DFT results

rev-vdW-DF2 gives the reaction Ru(CH3C(O)CHC(CH2)O)(acac)(CO)2* → Ru(acac)(CO)2* + CH3C(O)CHC(CH2)O* on Ru(10-15) (acac: acetylacetonate) (remark: the barrier may be far too high, as the path may not begin at the reactant's lowest pose) a length of the breaking Ru-O bond in the transition state of 2.20 angstrom, an abs(ν_imag) at the TS, rigid slab of 88 cm⁻¹, a net Bader charge on the adsorbate in the activated complex of -1.73 e and a zero-point energy contribution to the forward activation barrier of 0.01 eV.